* MoO2F2/SiH(CH3)3 thermal ALD process for Mo on Mo(110), doses: 10 Pa for 2 s then 100 Pa for 10 s, with 5 s purges: a mean-field microkinetic model on rev-vdW-DF2 (worse than guessing on published processes) (remark: this model missed its lab check; some by-products' volatility is assumed; saturation is unsure, as dense layers rebuild the surface; no growth of Mo, with solid C favoured; that may be false, as this functional puts deposition too far uphill; not yet steady) net Mo atom uptake per ALD cycle at 100 °C 0.00 atoms/nm²